Simulation summary

| Compound | Case | Method | Remark | Thermodynamic charge-state transition energy (+3/+2) measured from the valence band top of amorphous InGaZn4O7 [eV] |
|---|---|---|---|---|
| O vacancy with added N near the amorphous HfO2/amorphous InGaZn4O7 interface | within non-crystalline InGaZn4O7, 0.9 Å from interface no. 2 | TASK | one site in one model; a metastable level in HSE06; the defect moves or rebonds away from this site; includes a wider rearrangement of the stack; the same calculation in HSE06 missed its lab check | 1.12 |